Simulation summary

With RPBE, we obtain for diffusion of the W vacancy along the (112)[1-10] symmetric tilt grain boundary in C11b WSi2 (remark: not checked against measurements) a point-defect segregation energy from bulk WSi2 (negative if exothermic) of -0.74 eV.